First-principles data

A neutral Se vacancy in PdSe2 in Pa-3 (24-atom cell) was studied in DFT (r2SCAN), where its mean outward shift of the defect site's first shell of neighbours equals 0.019 Å and its largest shift of a host atom equals 0.143 Å.
Within DFT-PBE, trigonal InAl2P3 in P3m1 is found to have a calculated band gap of 1.41 eV.